Hg2Ag2BaO4 in P4/nbm, p-type carriers by HSE06 + spin-orbit coupling → Seebeck coefficient at 900 K and a carrier concentration of 1e+18 cm⁻³ 708 μV K⁻¹, Seebeck coefficient at 900 K and a carrier concentration of 1e+19 cm⁻³ 510 μV K⁻¹, Seebeck coefficient at 900 K and a carrier concentration of 1e+20 cm⁻³ 315 μV K⁻¹, Seebeck coefficient at 900 K and a carrier concentration of 1e+21 cm⁻³ 142 μV K⁻¹
YBO2Se in Cmc21, electrons by HSE06 + spin-orbit coupling → Seebeck coefficient at 900 K and a carrier concentration of 1e+18 cm⁻³ -730 μV K⁻¹, Seebeck coefficient at 900 K and a carrier concentration of 1e+19 cm⁻³ -532 μV K⁻¹, Seebeck coefficient at 900 K and a carrier concentration of 1e+20 cm⁻³ -335 μV K⁻¹, Seebeck coefficient at 900 K and a carrier concentration of 1e+21 cm⁻³ -151 μV K⁻¹
TaLi2O3 in C2/m, p-type carriers by r2SCAN + spin-orbit coupling (remark: The undoped crystal's own electrons and holes change the coefficient by 10 μV/K or more up to 10¹⁸ per cm³ at 600 K and up to 10¹⁹ at 900 K, and the second set's often at heavier doping and lower temperature too. Those values hang on the gap, and on giving electrons and holes the same relaxation time. r2SCAN usually makes a gap too narrow. HSE06 gives these bands a gap of 1.46 eV) → Seebeck coefficient at 900 K and a carrier concentration of 1e+18 cm⁻³ 44 μV K⁻¹, Seebeck coefficient at 900 K and a carrier concentration of 1e+19 cm⁻³ 240 μV K⁻¹, Seebeck coefficient at 900 K and a carrier concentration of 1e+20 cm⁻³ 353 μV K⁻¹, Seebeck coefficient at 900 K and a carrier concentration of 1e+21 cm⁻³ 177 μV K⁻¹
CaSnAs2O8 in C2/m, electrons in the conduction band by HSE06 + spin-orbit coupling → Seebeck coefficient at 900 K and a carrier concentration of 1e+18 cm⁻³ -539 μV K⁻¹, Seebeck coefficient at 900 K and a carrier concentration of 1e+19 cm⁻³ -342 μV K⁻¹, Seebeck coefficient at 900 K and a carrier concentration of 1e+20 cm⁻³ -160 μV K⁻¹
LiCs2PO4 in Cmc21, p-type carriers by r2SCAN + spin-orbit coupling (remark: The holes are so heavy that they may hop rather than move in bands, which the calculation assumes) → Seebeck coefficient at 900 K and a carrier concentration of 1e+18 cm⁻³ 860 μV K⁻¹, Seebeck coefficient at 900 K and a carrier concentration of 1e+19 cm⁻³ 661 μV K⁻¹, Seebeck coefficient at 900 K and a carrier concentration of 1e+20 cm⁻³ 463 μV K⁻¹, Seebeck coefficient at 900 K and a carrier concentration of 1e+21 cm⁻³ 266 μV K⁻¹
AlGaCu2Se4 in I-4, electrons in the conduction band by HSE06 + spin-orbit coupling → Seebeck coefficient at 900 K and a carrier concentration of 1e+18 cm⁻³ -399 μV K⁻¹, Seebeck coefficient at 900 K and a carrier concentration of 1e+19 cm⁻³ -211 μV K⁻¹, Seebeck coefficient at 900 K and a carrier concentration of 1e+20 cm⁻³ -91 μV K⁻¹
B2 AgF, electrons in the conduction band by r2SCAN + spin-orbit coupling (remark: The undoped crystal's own electrons and holes change the coefficient by 10 μV/K or more up to 10¹⁹ per cm³ at 300 K, up to 10²⁰ at 600 K and up to 10²⁰ at 900 K, and the second set's often at heavier doping and lower temperature too. Those values hang on the overlap, and on giving electrons and holes the same relaxation time. r2SCAN can close a real gap. HSE06 gives these bands a gap of 1.18 eV) → Seebeck coefficient at 900 K and a carrier concentration of 1e+18 cm⁻³ -40 μV K⁻¹, Seebeck coefficient at 900 K and a carrier concentration of 1e+19 cm⁻³ -41 μV K⁻¹, Seebeck coefficient at 900 K and a carrier concentration of 1e+20 cm⁻³ -53 μV K⁻¹
WInBiO6 in P-31c, electrons in the conduction band by HSE06 + spin-orbit coupling → Seebeck coefficient at 900 K and a carrier concentration of 1e+18 cm⁻³ -670 μV K⁻¹, Seebeck coefficient at 900 K and a carrier concentration of 1e+19 cm⁻³ -472 μV K⁻¹, Seebeck coefficient at 900 K and a carrier concentration of 1e+20 cm⁻³ -277 μV K⁻¹, Seebeck coefficient at 900 K and a carrier concentration of 1e+21 cm⁻³ -102 μV K⁻¹
wurtzite AlSb in P63mc, electrons in the conduction band by HSE06 + spin-orbit coupling → Seebeck coefficient at 900 K and a carrier concentration of 1e+18 cm⁻³ -728 μV K⁻¹, Seebeck coefficient at 900 K and a carrier concentration of 1e+19 cm⁻³ -530 μV K⁻¹, Seebeck coefficient at 900 K and a carrier concentration of 1e+20 cm⁻³ -333 μV K⁻¹, Seebeck coefficient at 900 K and a carrier concentration of 1e+21 cm⁻³ -145 μV K⁻¹
Bi4AgF13 in I-4, p-type carriers by HSE06 + spin-orbit coupling (remark: The holes are so heavy that they may hop rather than move in bands, which the calculation assumes) → Seebeck coefficient at 900 K and a carrier concentration of 1e+18 cm⁻³ 822 μV K⁻¹, Seebeck coefficient at 900 K and a carrier concentration of 1e+19 cm⁻³ 623 μV K⁻¹, Seebeck coefficient at 900 K and a carrier concentration of 1e+20 cm⁻³ 424 μV K⁻¹, Seebeck coefficient at 900 K and a carrier concentration of 1e+21 cm⁻³ 222 μV K⁻¹
C2H6N4NaO4P in C2/c, holes by HSE06 + spin-orbit coupling (remark: The holes are so heavy that they may hop rather than move in bands, which the calculation assumes) → Seebeck coefficient at 900 K and a carrier concentration of 1e+18 cm⁻³ 772 μV K⁻¹, Seebeck coefficient at 900 K and a carrier concentration of 1e+19 cm⁻³ 573 μV K⁻¹, Seebeck coefficient at 900 K and a carrier concentration of 1e+20 cm⁻³ 374 μV K⁻¹, Seebeck coefficient at 900 K and a carrier concentration of 1e+21 cm⁻³ 170 μV K⁻¹
Pt2BaP3 in P21/c, electrons in the conduction band by HSE06 + spin-orbit coupling → Seebeck coefficient at 900 K and a carrier concentration of 1e+18 cm⁻³ 16 μV K⁻¹, Seebeck coefficient at 900 K and a carrier concentration of 1e+19 cm⁻³ -151 μV K⁻¹, Seebeck coefficient at 900 K and a carrier concentration of 1e+20 cm⁻³ -287 μV K⁻¹, Seebeck coefficient at 900 K and a carrier concentration of 1e+21 cm⁻³ -111 μV K⁻¹
CuGaSiSe4 in I-4, electrons by r2SCAN + spin-orbit coupling → Seebeck coefficient at 900 K and a carrier concentration of 1e+18 cm⁻³ -563 μV K⁻¹, Seebeck coefficient at 900 K and a carrier concentration of 1e+19 cm⁻³ -371 μV K⁻¹, Seebeck coefficient at 900 K and a carrier concentration of 1e+20 cm⁻³ -209 μV K⁻¹, Seebeck coefficient at 900 K and a carrier concentration of 1e+21 cm⁻³ -103 μV K⁻¹
In2GeTe in I-42d, electrons by HSE06 + spin-orbit coupling → Seebeck coefficient at 900 K and a carrier concentration of 1e+18 cm⁻³ -189 μV K⁻¹, Seebeck coefficient at 900 K and a carrier concentration of 1e+19 cm⁻³ -104 μV K⁻¹
gray As, electrons in the conduction band by r2SCAN + spin-orbit coupling (remark: The undoped crystal's own electrons and holes change the coefficient by 10 μV/K or more up to 10²⁰ per cm³ at 300 K, up to 10²¹ at 600 K and up to 10²¹ at 900 K, and the second set's often at heavier doping and lower temperature too. Those values, of which some even have their sign reversed, hang on the overlap, and on giving electrons and holes the same relaxation time. r2SCAN can close a real gap. HSE06 gives these bands no gap) → Seebeck coefficient at 900 K and a carrier concentration of 1e+18 cm⁻³ 17 μV K⁻¹, Seebeck coefficient at 900 K and a carrier concentration of 1e+19 cm⁻³ 16 μV K⁻¹, Seebeck coefficient at 900 K and a carrier concentration of 1e+20 cm⁻³ 12 μV K⁻¹, Seebeck coefficient at 900 K and a carrier concentration of 1e+21 cm⁻³ -56 μV K⁻¹
perovskite ScHoO3, p-type carriers by DFT-HSE06 → Seebeck coefficient at 900 K and a carrier concentration of 1e+18 cm⁻³ 778 μV K⁻¹, Seebeck coefficient at 900 K and a carrier concentration of 1e+19 cm⁻³ 580 μV K⁻¹, Seebeck coefficient at 900 K and a carrier concentration of 1e+20 cm⁻³ 384 μV K⁻¹, Seebeck coefficient at 900 K and a carrier concentration of 1e+21 cm⁻³ 203 μV K⁻¹
ScGaO3 in C2/c, holes by HSE06 + spin-orbit coupling → Seebeck coefficient at 900 K and a carrier concentration of 1e+18 cm⁻³ 757 μV K⁻¹, Seebeck coefficient at 900 K and a carrier concentration of 1e+19 cm⁻³ 558 μV K⁻¹, Seebeck coefficient at 900 K and a carrier concentration of 1e+20 cm⁻³ 360 μV K⁻¹, Seebeck coefficient at 900 K and a carrier concentration of 1e+21 cm⁻³ 162 μV K⁻¹
WO3 in Pbcm, electrons in the conduction band by HSE06 + spin-orbit coupling → Seebeck coefficient at 900 K and a carrier concentration of 1e+18 cm⁻³ -638 μV K⁻¹, Seebeck coefficient at 900 K and a carrier concentration of 1e+19 cm⁻³ -440 μV K⁻¹, Seebeck coefficient at 900 K and a carrier concentration of 1e+20 cm⁻³ -243 μV K⁻¹, Seebeck coefficient at 900 K and a carrier concentration of 1e+21 cm⁻³ -72 μV K⁻¹
NbBaF7 in P21/m, electrons in the conduction band by r2SCAN + spin-orbit coupling (remark: The electrons are so heavy that they may hop rather than move in bands, which the calculation assumes) → Seebeck coefficient at 900 K and a carrier concentration of 1e+18 cm⁻³ -860 μV K⁻¹, Seebeck coefficient at 900 K and a carrier concentration of 1e+19 cm⁻³ -661 μV K⁻¹, Seebeck coefficient at 900 K and a carrier concentration of 1e+20 cm⁻³ -462 μV K⁻¹, Seebeck coefficient at 900 K and a carrier concentration of 1e+21 cm⁻³ -262 μV K⁻¹
Sr4As2O in I4/mmm, electrons in the conduction band by HSE06 + spin-orbit coupling → Seebeck coefficient at 900 K and a carrier concentration of 1e+18 cm⁻³ -502 μV K⁻¹, Seebeck coefficient at 900 K and a carrier concentration of 1e+19 cm⁻³ -307 μV K⁻¹, Seebeck coefficient at 900 K and a carrier concentration of 1e+20 cm⁻³ -137 μV K⁻¹
Li2B10H10 in P6422, holes by HSE06 + spin-orbit coupling (remark: The holes are so heavy that they may hop rather than move in bands, which the calculation assumes) → Seebeck coefficient at 900 K and a carrier concentration of 1e+18 cm⁻³ 898 μV K⁻¹, Seebeck coefficient at 900 K and a carrier concentration of 1e+19 cm⁻³ 700 μV K⁻¹, Seebeck coefficient at 900 K and a carrier concentration of 1e+20 cm⁻³ 501 μV K⁻¹, Seebeck coefficient at 900 K and a carrier concentration of 1e+21 cm⁻³ 302 μV K⁻¹
BaBi2O4 in R-3m, holes by r2SCAN + spin-orbit coupling → Seebeck coefficient at 900 K and a carrier concentration of 1e+18 cm⁻³ 774 μV K⁻¹, Seebeck coefficient at 900 K and a carrier concentration of 1e+19 cm⁻³ 576 μV K⁻¹, Seebeck coefficient at 900 K and a carrier concentration of 1e+20 cm⁻³ 377 μV K⁻¹, Seebeck coefficient at 900 K and a carrier concentration of 1e+21 cm⁻³ 181 μV K⁻¹
Al2Ge2O7 in P21/c, electrons in the conduction band by r2SCAN + spin-orbit coupling → Seebeck coefficient at 900 K and a carrier concentration of 1e+18 cm⁻³ -519 μV K⁻¹, Seebeck coefficient at 900 K and a carrier concentration of 1e+19 cm⁻³ -323 μV K⁻¹, Seebeck coefficient at 900 K and a carrier concentration of 1e+20 cm⁻³ -144 μV K⁻¹
TaAgO3 in R-3c, electrons in the conduction band by HSE06 + spin-orbit coupling → Seebeck coefficient at 900 K and a carrier concentration of 1e+18 cm⁻³ -734 μV K⁻¹, Seebeck coefficient at 900 K and a carrier concentration of 1e+19 cm⁻³ -535 μV K⁻¹, Seebeck coefficient at 900 K and a carrier concentration of 1e+20 cm⁻³ -338 μV K⁻¹, Seebeck coefficient at 900 K and a carrier concentration of 1e+21 cm⁻³ -149 μV K⁻¹
tetragonal SiS2 in I-42d, p-type carriers by r2SCAN + spin-orbit coupling → Seebeck coefficient at 900 K and a carrier concentration of 1e+18 cm⁻³ 816 μV K⁻¹, Seebeck coefficient at 900 K and a carrier concentration of 1e+19 cm⁻³ 618 μV K⁻¹, Seebeck coefficient at 900 K and a carrier concentration of 1e+20 cm⁻³ 420 μV K⁻¹, Seebeck coefficient at 900 K and a carrier concentration of 1e+21 cm⁻³ 231 μV K⁻¹
FeMg2BaH8 in P-3m1, p-type carriers by r2SCAN + spin-orbit coupling (remark: The holes are so heavy that they may hop rather than move in bands, which the calculation assumes) → Seebeck coefficient at 900 K and a carrier concentration of 1e+18 cm⁻³ 866 μV K⁻¹, Seebeck coefficient at 900 K and a carrier concentration of 1e+19 cm⁻³ 668 μV K⁻¹, Seebeck coefficient at 900 K and a carrier concentration of 1e+20 cm⁻³ 469 μV K⁻¹, Seebeck coefficient at 900 K and a carrier concentration of 1e+21 cm⁻³ 270 μV K⁻¹
Sr4AsNTe in Cmcm, holes by HSE06 + spin-orbit coupling → Seebeck coefficient at 900 K and a carrier concentration of 1e+18 cm⁻³ 643 μV K⁻¹, Seebeck coefficient at 900 K and a carrier concentration of 1e+19 cm⁻³ 451 μV K⁻¹, Seebeck coefficient at 900 K and a carrier concentration of 1e+20 cm⁻³ 261 μV K⁻¹, Seebeck coefficient at 900 K and a carrier concentration of 1e+21 cm⁻³ 104 μV K⁻¹
Au2SrO4 in I41/a, electrons in the conduction band by HSE06 + spin-orbit coupling → Seebeck coefficient at 900 K and a carrier concentration of 1e+18 cm⁻³ -756 μV K⁻¹, Seebeck coefficient at 900 K and a carrier concentration of 1e+19 cm⁻³ -558 μV K⁻¹, Seebeck coefficient at 900 K and a carrier concentration of 1e+20 cm⁻³ -360 μV K⁻¹, Seebeck coefficient at 900 K and a carrier concentration of 1e+21 cm⁻³ -163 μV K⁻¹
Ba3Li4Sb4 in Immm, electrons in the conduction band by r2SCAN + spin-orbit coupling (remark: The undoped crystal's own electrons and holes change the coefficient by 10 μV/K or more up to 10²⁰ per cm³ at 300 K, up to 10²⁰ at 600 K and up to 10²⁰ at 900 K, and the second set's often at heavier doping and lower temperature too. Those values, of which some even have their sign reversed, hang on the overlap, and on giving electrons and holes the same relaxation time. r2SCAN can close a real gap. HSE06 gives these bands a gap of 0.02 eV) → Seebeck coefficient at 900 K and a carrier concentration of 1e+18 cm⁻³ -3 μV K⁻¹, Seebeck coefficient at 900 K and a carrier concentration of 1e+19 cm⁻³ -6 μV K⁻¹, Seebeck coefficient at 900 K and a carrier concentration of 1e+20 cm⁻³ -28 μV K⁻¹, Seebeck coefficient at 900 K and a carrier concentration of 1e+21 cm⁻³ -33 μV K⁻¹
ScCuCaSeS2 in Cmcm, p-type carriers by r2SCAN + spin-orbit coupling (remark: The undoped crystal's own electrons and holes change the coefficient by 10 μV/K or more up to 10¹⁸ per cm³ at 900 K, and the second set's often at heavier doping and lower temperature too. Those values hang on the gap, and on giving electrons and holes the same relaxation time. r2SCAN usually makes a gap too narrow. HSE06 gives these bands a gap of 1.64 eV) → Seebeck coefficient at 900 K and a carrier concentration of 1e+18 cm⁻³ 534 μV K⁻¹, Seebeck coefficient at 900 K and a carrier concentration of 1e+19 cm⁻³ 508 μV K⁻¹, Seebeck coefficient at 900 K and a carrier concentration of 1e+20 cm⁻³ 315 μV K⁻¹, Seebeck coefficient at 900 K and a carrier concentration of 1e+21 cm⁻³ 130 μV K⁻¹
MgTeO3 in Pnma, holes by HSE06 + spin-orbit coupling → Seebeck coefficient at 900 K and a carrier concentration of 1e+18 cm⁻³ 800 μV K⁻¹, Seebeck coefficient at 900 K and a carrier concentration of 1e+19 cm⁻³ 602 μV K⁻¹, Seebeck coefficient at 900 K and a carrier concentration of 1e+20 cm⁻³ 403 μV K⁻¹, Seebeck coefficient at 900 K and a carrier concentration of 1e+21 cm⁻³ 206 μV K⁻¹
perovskite NiLiH3, p-type carriers by HSE06 + spin-orbit coupling → Seebeck coefficient at 900 K and a carrier concentration of 1e+18 cm⁻³ -4 μV K⁻¹, Seebeck coefficient at 900 K and a carrier concentration of 1e+19 cm⁻³ -4 μV K⁻¹, Seebeck coefficient at 900 K and a carrier concentration of 1e+20 cm⁻³ -4 μV K⁻¹, Seebeck coefficient at 900 K and a carrier concentration of 1e+21 cm⁻³ -4 μV K⁻¹